Computed values

BaAs₃ (C2/m) ((001) biaxial strain, ε = -0.8%) was studied in HSE12s+SOC, where its mean density of states in a window of roughly ±0.2 eV centred on E_F equals 0.025 states/eV per atom. Within r2SCAN, NaAlPb₂O₆ (R3) (in the unit cell of NaFePb₂O₆) (remark: without LO-TO splitting) is found to have a top zone-centre optical mode of 598 cm-1.